Simulation summary

| Crystal | Symmetry | System | Method | Remark | Result |
|---|---|---|---|---|---|
| CH$_3$CH$_2$I on CH$_2$CHCHCH$_2$/Ru(0001) at a precoverage of 2.0 CH$_2$CHCHCH$_2$/nm² | - | 1.02 nm² cell | RPBE//rev-vdW-DF2 | the same calculation in rev-vdW-DF2 missed its lab check on clean surfaces | adsorption energy (negative if bound) -0.12 eV; change in adsorption energy from the clean surface (positive if weaker) 0.33 eV |
| AlH(CH$_3$)$_2$* dissociation to Al(CH$_3$)$_2$* and H* on the Al/Ni-terminated NiAl(110) surface with 22.4 preadsorbed Ni atoms per nm² | - | 0.94 nm² cell | RPBE//rev-vdW-DF2 | the surface itself rearranges; the program warned about an electronic state; the layer rearranges into a higher form than its reference, and a lower one may exist; an adsorbed state may be short-lived; it may split as it lands | activation barrier from the adsorbed reactant 0.76 eV |
| amorphous Ga-Zn oxide (Ga:Zn = 1:1) | - | O atom (bonded to 1 Ga and 2 Zn; 3.02 Å from the defect) at an O vacancy holding one H (charge +1; as H on metal; the missing O was bonded to 2 Ga and 1 Zn; nearest metals Ga at 1.8 Å, Zn at 2.0 Å, Ga at 2.8 Å, Ga at 3.5 Å and Ga at 3.6 Å) | DFT-r2SCAN | such values missed their lab check; a learned potential made the glass; the sign means little, as η is near 1 | quadrupole coupling C_Q of ¹⁷O 4.93 MHz; field-gradient asymmetry η 0.95 |
| H-terminated 4H-SiC(000$\bar{1}$) (one H per top C) with 6.1 H per nm² replaced by F | - | reaction H(surface) + HF(g) → F(surface) + H2(g), 0.98 nm² cell | HSE06//r2SCAN+rVV10 | r2SCAN+rVV10 missed its lab check on metals; a rebuilt layer, which a real surface needn't reach; on the hexagonally stacked one of this polytype's two terraces | mean reaction energy (from zero up to this coverage) 0.75 eV; mean reaction energy (from 3.1 per nm² up to this coverage) -0.11 eV |
| the aqueous oxidation of the Si-Si bond of SiH(SiH3)(OH)-SiH3 (a cluster model of silicon) by H2SO5 | - | 3 further explicit waters, etchant at 1 mol/L, its parts already together, multistep oxidation | r2SCAN-D4/SMD//B3LYP-D4 | this method missed its lab check | Gibbs energy barrier at 25 °C (largest rise from the reactants or any minimum reached first) 58.2 kJ/mol; log10 of the Eyring rate per bond in s⁻¹ (25 °C, 1 mol/L of preassociated etchant) 2.6 |
| H-adatom-decorated Y_W in isolated 1L 2H-WS$_2$ | - | - | rev-vdW-DF2 | the same atoms are lower as another defect; not checked against measurements | formation energy when neutral (from hcp Y, H2 gas and bcc W) 1.14 eV |
| MoSi2 | P6222 | cleavage on the (10-11) plane, C40 structure, a cut that shares one atomic plane's atoms between the two sides, with Si outermost on both sides | PBEsol on rescaled r2SCAN geometries | not checked against measurements; may be of another magnetic state; treated as a metal, though r2SCAN gives it a small gap; this cut was chosen for its relaxed work, and a flat one may break fewer bonds | rigid work of separation (both faces together, unrelaxed) 5.11 J/m²; peak traction (in rigid separation, estimated at r2SCAN's peak opening) 36.4 GPa |
| H interstitial in an amorphous In-W mixed oxide (In:W = 5:1 by moles of metal) | - | mean over sites | HISS + transition-state theory with r2SCAN prefactors | a learned potential made the glass; not checked against measurements; leaves out hops that are too fast for the theory, which lowers the mean | log10 of the lowest-barrier hop's rate per second (charge +1, the proton moves to another O, at 250 °C) 4.8; log10 of the lowest-barrier hop's rate per second (charge +1, the proton moves to another O, at 400 °C) 6.6 |
| the reactant complex of the gas-phase ligand exchange Cu(P(CH3)3)(acac) + Si2H6 → CuH(P(CH3)3) + CH3C(O)CHC(CH3)OSiH2SiH3 | - | singlet; acac: acetylacetonate | PBE0-D3(BJ)//ωB97X-D3(BJ) | not checked against measurements | enthalpy at 298 K relative to the separated reactants -28.4 kJ/mol |
| amorphous HfO$_2$ bearing 6.7 fluorine atoms per square nanometer | - | surface Hf atom (bonded to 5 O and F, and to Cl of the adsorbate; 3.4 Å below the adsorbate-free surface's top heavy atom) beside intact adsorbed SiCl4, coverage 0.84 per nm² | HSE06 ΔSCF on r2SCAN+rVV10 geometries | its lab check passed, but had no case like this; one small patch, and a learned potential made the glass; the surface is metastable, as it has a lower form; its calibration, in a metal, may not carry over; at best metastable, as a reacted form is lower; less sure for a transition metal in a compound | core-level Hf 4f7/2 binding energy (from the vacuum level of the adsorbate-free surface, calibrated to one measured line) 22.62 eV |
| reaction [Au(C$_2$O$_4$)(H$_2$O)]⁻(aq) ⇌ [Au(C$_2$O$_4$)(OH)]²⁻(aq) + H⁺(aq) | - | ligand, in any protonation state: oxalate | ωB97M-V/C-PCM//B3LYP-D4 with no outer waters and a literature proton hydration energy | the same calculation in ωB97M-V/SMD missed its lab check | pKa at 25 °C 4.8 |
| InP (space group F-43m) doped with 3.1×10²⁰ cm⁻³ Pb occupying 1.56% of the In sublattice | - | periodic array of neutral dopants, at the undoped r2SCAN+rVV10 lattice, no spin-orbit coupling | TASK on r2SCAN geometries | not checked against measurements | calculated mean energy of the minority-spin impurity band in the gap (above the valence band edge) 1.58 eV; calculated bottom of the minority-spin impurity band in the gap (above the valence band edge) 1.31 eV; calculated top of the minority-spin impurity band in the gap (above the valence band edge) 1.64 eV; filling of the minority-spin impurity band in the gap 2 %; share on Pb of the minority-spin impurity band in the gap 28 %; share on Pb's neighbors of the minority-spin impurity band in the gap 49 % |
| F on O's site in amorphous Ga2O3 | - | Fermi level at the conduction band minimum, against ½F2 and ½O2 | HSE06 (relaxed in HSE06) | a learned potential made the glass; not checked against measurements | standard deviation over sites of the formation energy (charge +1) 0.33 eV |
| bare Cu$_2$O (111) substrate | - | C atom (in C8H21N2Si; bonded to 3 H and C; one of 4 alike) of reacted SiH2(NEt2)2 (split into C8H21N2Si (on Cu and O) and H (on Cu)), coverage 0.81 per nm² | PBEsol ΔSCF on r2SCAN+rVV10 geometries | its lab check passed, but had no case like this; another termination may be more stable; the surface is metastable, as it has a lower form; includes a rearrangement of the slab; other products may be lower | core-level C 1s binding energy (from the vacuum level of the adsorbate-free surface, calibrated to one measured line) 290.49 eV |
| amorphous phase of In-Ga-Zn-O with 2:1:3 cation stoichiometry | - | Zn atom (bonded to 4 O; 2.83 Å from the defect) at an O vacancy (charge +2; the missing O was bonded to 2 Ga and 1 Zn; nearest metals Ga at 1.4 Å, Zn at 2.2 Å, Ga at 2.5 Å, Zn at 2.7 Å and Zn at 2.8 Å) | DFT-r2SCAN | not checked against measurements; a learned potential made the glass; includes a lasting rearrangement of the glass; without the cell's charged background, about 0.2 eV higher per unit of positive charge; with the core hole its sign may differ | initial-state Zn 1s binding-energy shift (relative to its element's mean in the defect-free film) 0.09 eV; initial-state Zn 1s binding-energy shift (relative to the same atom without the defect) 0.52 eV |
| amorphous phase of In-Ga-Zn-O with 5:1:3 cation stoichiometry | - | O atom (bonded to 2 In and 1 Zn at 1.95 to 2.12 Å), defect-free, quenched sample 6 | r2SCAN with semicore states | such values missed their lab check; a learned potential made the glass | quadrupole coupling C_Q of ¹⁷O 4.56 MHz |
| isolated Al(ads) on biaxially strained Ta(110) (ε = −1.5%, compressive) | - | - | transition-state theory on RPBE with r2SCAN+rVV10's prefactor | not checked against measurements | rate per path of hopping in the easiest direction (25 °C) 2.6e+07 s⁻¹; rate per path of hopping in the easiest direction (100 °C) 3e+08 s⁻¹; rate per path of hopping in the easiest direction (250 °C) 4.8e+09 s⁻¹; rate per path of hopping in the easiest direction (400 °C) 2.3e+10 s⁻¹ |
| amorphous In-Ga-Zn oxide (In:Ga:Zn = 2:1:2) | - | O atom (bonded to 2 In, 1 Ga and 1 Zn; 2.85 Å from the defect) at an O vacancy with one H 2.3 Å away (charge -1; as H on metal; the missing O was bonded to 2 In and 1 Zn; the metals nearest to the vacant site are In at 1.6 Å, In at 1.8 Å, Zn at 2.3 Å, Zn at 2.8 Å and Zn at 3.3 Å) | LAK on r2SCAN geometries | such values missed their lab check; a learned potential made the glass; metals trap two of the electrons, and in HSE06 such forms are almost never as stable as charge +1 | quadrupole coupling C_Q of ¹⁷O 2.25 MHz |
| reaction Al(C$_2$H$_5$)$_3$Cl(a) + Cu(a) → Al(C$_2$H$_5$)$_2$Cl(a) + Cu(C$_2$H$_5$)(a) on Al/Cu-terminated (001) η2-CuAl (axis setting b < c < a) | - | - | optB88-vdW//rev-vdW-DF2 | this method puts whole depositions too far uphill | reaction energy (each species adsorbed separately) -0.64 eV |
| bixbyite scandium sesquioxide | - | (H$_{i}$–Zr$_{Sc}$) defect complex, in its lowest form at each charge | DFT-r2SCAN | the pair may not be bound; not checked against measurements | relaxation volume (charge +2, Fermi level at the valence band top) 5.3 Å³; relaxation volume (charge +2, Fermi level at the conduction band bottom) 7.9 Å³; slope of the formation energy with tensile biaxial strain in the (001) plane (charge +2, Fermi level at the valence band top, minimum over orientations) -88 meV/%; slope of the formation energy with tensile biaxial strain in the (001) plane (charge +2, Fermi level at the valence band top, maximum over orientations) -27 meV/%; slope of the formation energy with tensile strain under uniaxial stress along [110] (charge +2, Fermi level at the valence band top, minimum over orientations) -43 meV/%; slope of the formation energy with tensile strain under uniaxial stress along [110] (charge +2, Fermi level at the valence band top, maximum over orientations) 4 meV/% |
| α-cristobalite SiO2(101) with 4.9 single silanols per nm² | - | etch step (*O)HfF3 + H2O(g) → *OH + HfF3(OH)(g) (H2O breaking the last Hf-O back bond; once the site has reacted with 2 HF; Hf in place of the reacting Si atom; the site also has a dative bond to *OH), 1.63 nm² cell | r2SCAN+rVV10 | not checked against measurements; the reference surface relaxed to a lower form | adsorption energy before reaction (negative if bound) -0.93 eV; reaction energy (from the separated reactants to the separated products) 1.47 eV; reaction energy (from the separated reactants to the separated products, at the best site found) 1.33 eV |
| W at the coincidence interface of Cu(111) with Ru(0001) | - | one solute atom per 0.72 nm², matched at 13:12 surface cells, rotated by 16.1°, Ru strained by -2.7% and -2.7% | RPBE | not checked against measurements; an idealized interface, with no sites tried inside the Ru | segregation energy from a substitutional site in bulk Cu (negative if bound) (most stable site) -1.41 eV |
| the aqueous half-reaction [WOF5]⁻ + e⁻ ⇌ [WOF5]²⁻ | - | - | ωB97M-V/C-PCM//B3LYP-D4 with no outer waters and a literature proton hydration energy | the same calculation in ωB97M-V/SMD missed its lab check | standard reduction potential vs SHE -0.28 V |
| cleavage of the silicon–bromine bond by aqueous F⁻ on a halogen-etched silicon surface modeled as a Si(SiH$_3$)$_3$–Br cluster | - | no further explicit waters, etchant at 1 mol/L, direct path with no adduct | LC-ωPBE-D3(BJ)/SMD//B3LYP-D4 | this method missed its lab check; no saddle was found, so a constrained structure stands in for it; with so few waters the separated reactants lie too high, so the etchant seems too reactive | Gibbs energy of the transition state relative to the separated reactants (Si-F forms and Si-Br breaks, 25 °C) 24.1 kJ/mol |